hybrid DFT (HSE06) gives Cs2Te2 [Pbam] a calculated smallest valence-to-conduction band separation at the same k-point of 1.92 eV, a calculated band gap with SOC of 1.74 eV and a calculated minimum direct band gap with spin-orbit coupling of 1.82 eV.
DFT (r2SCAN) predicts that RbTa(PO4)2 [C2/m] has a second-order elastic constant C11 of 68.5 GPa, a second-order elastic constant C12 of 38.3 GPa, a second-order elastic constant C13 of 7.0 GPa, a second-order elastic constant C22 of 156 GPa, a second-order elastic constant C23 of 16.7 GPa and a second-order elastic constant C33 of 33.1 GPa.
DFT (r2SCAN) predicts that La3Si2 [P4/mbm] has a total magnetic moment per atom of 0.15 μB/atom.
r2SCAN+rVV10 gives NaBrO2·3H2O [P-1] an energy separation between the two highest valence bands of 0.19 eV.
r2SCAN+rVV10 predicts that Sr6Te5 [C2/m] has a bulk modulus divided by modulus of rigidity of 1.56, a P-wave velocity V_P of 3.59 km/s, a S-wave velocity V_S of 2.11 km/s, a Debye-averaged speed of sound of 2.34 km/s, a Debye temperature of 205 K and a lower limit of lattice thermal conductivity of 0.37 W/(m·K).
DFT (r2SCAN) predicts that Ta5NbC6 [C2/m] has an interband contribution to ε_2 at 0.5 eV of 46, an interband contribution to ε_2 at 0.75 eV of 19, an interband contribution to ε_2 at 1 eV of 13, an interband contribution to ε_2 at 1.25 eV of 12, an interband contribution to ε_2 at 1.5 eV of 9.7 and an interband contribution to ε_2 at 2 eV of 8.4.
DFT (r2SCAN) gives La4MgIn2 [R-3m] a DOS(E_F) of 0.62 per eV per atom.
DFT (r2SCAN) gives V2Ni3Ir4 [C2/m] a V-site V_zz of 1.71 ×10²¹ V/m², a η of the EFG at V of 0.87, an unsigned quadrupole coupling constant (QCC) of V of 2.16 MHz and a highest zero-field quadrupole resonance frequency of the V nuclei of 0.425 MHz.
r2SCAN + SOC gives RbSO4F [P-1] a valence-band spin splitting of 0.00 meV, a valence-band spin-splitting strength α_v of 0.00 eV Å, a spin-splitting energy ΔE (CB) of 0.00 meV and a k-linear conduction-band spin-splitting coefficient of 0.00 eV Å.
r2SCAN shifted to the HSE06 gap + SOC gives RaIF [P4/nmm] a direct absorption onset at α = 1 μm⁻¹ of 5.30 eV, a calculated energy difference ΔE (absorption onset minus band gap) of 0.46 eV, a direct absorption onset at α = 10 μm⁻¹ of 6.00 eV, a direct-transition absorption coefficient α(589 nm) of 0.00 per μm and an ideal solar cell efficiency η (thickness L = 0.5 μm, direct absorption) of 0.0 %.
r2SCAN+rVV10 predicts that C11H14N2O3 [P1] has an E_form of -0.21 eV atom⁻¹.
DFT (r2SCAN) predicts that HfNiPtAl [F-43m] has a σ_abs/V for a small spherical nanoparticle in water at λ = 400–700 nm of 16 μm²/μm³ and a σ_abs/V for a small spherical nanoparticle in water at λ = 700–1350 nm of 9.8 μm²/μm³.
hybrid DFT (HSE06) gives Ba3Dy4O9 [R32] (remark: 4f levels left out) a calculated smallest valence-to-conduction band separation at the same k-point of 4.71 eV.
r2SCAN+rVV10 predicts that C18H12N2O4 [P-1] has a band-gap shift per unit pressure of -328 meV/GPa, a calculated V(dE_g/dV) of 3.22 eV, a calculated volume deformation potential of the minimum direct band gap of 3.26 eV and an incompressibility K of 9.8 GPa.
r2SCAN+rVV10 predicts that NpOF3 [C2/m] has a convex hull distance ΔE_hull of 107 meV per atom, a cohesive energy of the solid of 5.60 eV atom⁻¹, a crystallographic density D_x of 6.94 g/cm3 and a formation energy per atom including spin-orbit coupling of -3.536 eV atom⁻¹.
DFT (r2SCAN) gives the 99Ru Mössbauer spectrum of Hf6RuSn2 [P-62m] a Ru isomer shift relative to Ru metal of 0.22 mm/s, a Ru quadrupole coupling constant of 1.38 mm/s, a Ru-site V_zz of 17.8 ×10²¹ V/m² and a η of the EFG at Ru of 0.00.
r2SCAN+rVV10 predicts that RbAl(NH2)4 [P4/n] has an average atomic basin volume of rubidium from Bader analysis of 26.0 Å^3, an average atomic basin volume of aluminum from Bader analysis of 3.8 Å^3, an average atomic basin volume of nitrogen from Bader analysis of 18.0 Å^3 and an average atomic basin volume of hydrogen from Bader analysis of 3.4 Å^3.
DFT (r2SCAN) predicts that RbAg(HF2)2 [I222] has an avg. Bader charge (Rb) of 0.91 e, an avg. Bader charge (Ag) of 0.78 e, an avg. Bader charge (H) of 0.73 e and an avg. Bader charge (F) of -0.79 e.
r2SCAN shifted to the HSE06 gap gives Ca3(AsO4)2 [R-3m] a direct absorption onset at α = 1 μm⁻¹ of 6.51 eV, a calculated energy difference ΔE (absorption onset minus band gap) of 0.37 eV, a direct absorption onset at α = 10 μm⁻¹ of 7.00 eV, a direct-transition absorption coefficient α(589 nm) of 0.00 per μm and an ideal solar cell efficiency η (thickness L = 0.5 μm, direct absorption) of 0.0 %.
DFT (r2SCAN) gives Pd12Cu6Au [R-3] a shortest Pd–Pd distance of 2.64 Å, a minimum Pd–Cu interatomic distance of 2.65 Å and a minimum Pd–Au interatomic distance of 2.77 Å.
r2SCAN+rVV10 gives NbNi2TeSe2 [P2_1/m] a Nb-site V_zz of -4.38 ×10²¹ V/m², a η of the EFG at Nb of 0.19, an unsigned quadrupole coupling constant (QCC) of Nb of 33.9 MHz, a highest zero-field quadrupole resonance frequency of the Nb nuclei of 5.63 MHz, a Te-site V_zz of -14.6 ×10²¹ V/m² and a η of the EFG at Te of 0.53.
DFT (r2SCAN) gives PdPt6Sn [P4/mmm] a minimum Pd–Pt interatomic distance of 2.79 Å, a shortest Pt–Pt distance of 2.79 Å and a minimum Pt–Sn interatomic distance of 2.81 Å.
DFT (r2SCAN) predicts that In7Te [Fm-3m] has a plasma frequency of 5.67 eV, an rms band velocity at the Fermi level of 10.2 ×10⁵ m/s and a figure of merit ρ_0λ of 16.1 ×10⁻¹⁶ Ω m².
DFT (r2SCAN) gives Sr2AuAl7 [P-4m2] an optical reflectivity R at 450 nm of 61 %, an optical reflectivity R at 550 nm of 61 %, an optical reflectivity R at 633 nm of 58 % and an optical reflectivity R at 650 nm of 58 %.
r2SCAN+rVV10 gives Eu4P2I3 [P-3m1] an atomic volume of 33.1 Å³ per atom.
DFT (r2SCAN) predicts that CoNi4Ga5 [P4/mmm] has a bare Drude plasma energy of 6.37 eV, a smallest eigenvalue of the unscreened plasma frequency tensor of 5.55 eV, a ħω of the lowest plasmon of 17.89 eV, a total solar absorptance of an opaque surface of 41 %, a VLT (10 nm film) of 37 % and a spectral extent of optical hyperbolicity of 0.00 eV.
DFT (r2SCAN) predicts that LiLaP4O12 [C2/c] has a second-order elastic constant C46 of 3.7 GPa.
DFT (r2SCAN) gives NaIrIn5 [P4/mmm] a number of 5d electrons per iridium atom in filled states of 8.2, a normalized first moment of the occupied Ir 5d projected density of states about E_F of -2.55 eV, a number of 5s electrons per indium atom in filled states of 1.2, a normalized first moment of the occupied In 5s projected density of states about E_F of -5.57 eV, a number of 5p electrons per indium atom in filled states of 2.0 and a normalized first moment of the occupied In 5p projected density of states about E_F of -3.33 eV.
DFT (r2SCAN) gives Ni2AlSi [P4/mmm] an average atomic basin volume of nickel from Bader analysis of 14.1 Å^3, an average atomic basin volume of aluminum from Bader analysis of 6.3 Å^3 and an average atomic basin volume of silicon from Bader analysis of 10.6 Å^3.
DFT (r2SCAN) predicts that C15 HoPt2 has an E_form of -1.21 eV atom⁻¹.
r2SCAN+rVV10 predicts that Fr2RuBr6 [Fm-3m] has a minimum Ru–Br interatomic distance of 2.50 Å and a minimum Fr–Br interatomic distance of 3.79 Å.
DFT (r2SCAN) predicts that Hf2ZrFe4As4 [Pm] has a density of states at the Fermi level with spin-orbit coupling of 0.27 per eV per atom.